First-principles data

formula, functional, remark, thermochemical threshold at 0 K [eV]
gas-phase dissociative ionization e⁻ + SiI(OMe)3 → Si(OMe)3⁺ + I + 2 e⁻, r²SCAN-D4//ωB97X-D3(BJ), not checked against measurements, 9.70